Simulation summary

WC predicts that Ti3Pt3Ge2Si in Imm2 (+0.8% (001) biaxial strain) has a computed bandgap of 0.83 eV.

hybrid DFT (HSE06) gives IrSb in P63/mmc (remark: doubtful: it includes the strain energy of another functional's geometry) a heat of formation of -0.34 eV/atom.